* Ge(110), with one H on each top Ge atom, etch step (*Ge)(*GeH)2Ge(OH) + H2O(g) → (*GeH)2Ge(OH)2 + *GeH (H2O breaking the Ge-Ge back bond), 1.36 nm² cell: r2SCAN+rVV10 (remark: the saddle covers only part of the step) Ge-O distance at the transition state (a bond that the reaction forms) 1.92 Å, Ge-H distance at the transition state (a bond that the reaction forms) 1.83 Å, scissile O–H bond length in the transition structure 1.21 Å, TS bond distance of the Ge–Ge bond cleaved in the reaction 3.78 Å, lower limit of the transition-state imaginary vibrational frequency 691 1/cm